Calculated properties

crystal	case	method	remark	result
diffusion of the Si self-interstitial along the coincidence interface of B20 CoSi(001) with Ru(0001)	heterointerface cell of 5:15 surface cells at 11.6°, Ru lattice strained to fit by 2.5% and -1.4%	RPBE	the same calculation in r2SCAN missed its lab check; an idealized interface; not relaxed in its magnetic state; the defect's lowest form includes an antisite, and might come apart; the interface was relaxed in a higher electronic state	lowest-direction migration energy relative to bulk 0.97 eV
Σ3 (111)[1-10] symmetric tilt grain-boundary diffusion of the substitutional Co–vacancy pair, vacancy on Al sites, in CsCl-type IrAl	-	DFT-r2SCAN	not checked against measurements; the defect probably lies lower away from the boundary; its electronic state is unsure	lowest-direction migration energy relative to bulk -1.69 eV; migration barrier in the easiest direction minus the bulk's, plus the segregation energy 0.60 eV
diffusion of the interstitial C along the coincidence interface of Si-terminated CoSi2(111) with N-terminated WC-type TaN(0001)	matched at 7:12 surface cells, rotated by 10.9°, TaN strained by -2.2% and -2.2%	RPBE	the same calculation in r2SCAN missed its lab check; an idealized interface; the defect's lowest form includes an antisite, and might come apart; some host atoms leave their sites in the lowest form; a lower structure may exist; the clean interface may be only metastable	lowest-direction migration energy relative to bulk 1.74 eV; migration barrier in the easiest direction minus the bulk's, plus the segregation energy -0.72 eV